DFT results

formula	space group	case	theory	conduction band minimum below the vacuum level [eV]
GeO2	Pnma	(100) surface, 7.2 Å film	PBEsol+D3	4.2